Simulation summary

| Compound | Space group | System | Functional | Result |
|---|---|---|---|---|
| ordered Cd<sub>0.5</sub>Mg<sub>0.5</sub>S<sub>0.75</sub>Se<sub>0.25</sub> | No. 25 | - | B3LYP | computed band gap E<sub>g</sub> 3.20 eV |
| Y<sub>2</sub>GaIn<sub>2</sub>As (yttrium gallium indium arsenide) | No. 38 | at 1 GPa | DFT-PBE | volume per atom 23.1 Å3/atom |
| Sr<sub>2</sub>TiSnO<sub>6</sub> (strontium titanium tin oxide) | No. 123 | - | rVV10 | G<sub>H</sub> 96.87 GPa; polycrystalline Young's modulus (Hill) 241.5 GPa |
| ordered Mg<sub>0.25</sub>Hg<sub>0.25</sub>Zn<sub>0.5</sub>Te | No. 115 | -2.25% uniaxial strain along [100] | DFT (r2SCAN) | hole effective mass (harmonic mean over directions) 0.243 mₑ; strain energy per atom 2.666 meV per atom; uniaxial stress σ (positive in tension) -1.214 GPa |